First-principles data

When a threefold-coordinated Al with a dangling bond (bonded to three N) near Si3N4/Al0.25Ga0.75N interfaces on polar Al0.25Ga0.75N faces (0.7 Å into the Al0.25Ga0.75N from interface 1, the metal face, (0001), of Al0.25Ga0.75N against Si3N4, total charge 0, reaction: Al-H + H′2 → Al-H′ + HH′) is calculated with RPBE (remark: one path at one site in one model; not checked against measurements), the energy of the initial state relative to the neutral passivated site alone and H2 in the gas is 1.18 eV and the energy of the final state relative to the neutral passivated site alone and H2 in the gas is 1.18 eV.
We ran r2SCAN+rVV10 on a dangling bond on a Ga atom back-bonded to two As and one O, near the interface between Al2O3 and In0.5Ga0.5As(001) terminated by cations (0.5 Å into the In0.5Ga0.5As from interface 2, the lower cation-terminated (001) face of In0.5Ga0.5As against Al2O3, total charge 0, reaction: Ga-H + H′2 → Ga-H′ + HH′) (remark: one path at one site in one model; the reactants have a lower arrangement; not checked against measurements) and found that its energy of the initial state relative to the neutral passivated site alone and H2 in the gas is 0.55 eV.
When a Ga DB backed by three N atoms near the interface of Si3N4 with the polar faces of GaN (0.6 Å into the GaN from interface 1, the Ga face, (0001), of GaN against Si3N4, total charge 0, reaction: Ga-H + H′2 → Ga-H′ + HH′) is calculated with HISS (remark: one path at one site in one model; not checked against measurements), the energy of the initial state relative to the neutral passivated site alone and H2 in the gas is 0.82 eV, the energy of the transition state relative to the neutral passivated site alone and H2 in the gas is 1.98 eV and the energy of the final state relative to the neutral passivated site alone and H2 in the gas is 0.83 eV.